Compound & System & Theory & Surface formation energy [J/m²] \\
\hline
A-La2O3 & (10-11) slab, thickness t = 5.9 Å & r2SCAN & 1.02 \\